Computed values

elemental silicon, Au–B complex (Au_Si–B_Si), charge +1, spin 1/2, about C3v symmetry, nucleus: Si with 4 Si at 2.35 to 2.38 Å, 6.2 Å from the atom with the most spin, mean of 3 alike / r²SCAN on HSE06 geometries (remark: sensitive to the k-mesh) / atomic spin population (Voronoi partitioning): 0.025 electrons